First-principles data

Formula	Method	ε = (a_∥ − a_0)/a_0, with a_0 from the film's own fcc (111) [%]
pseudomorphic Ir/Al(111)	r2SCAN+rVV10	4.1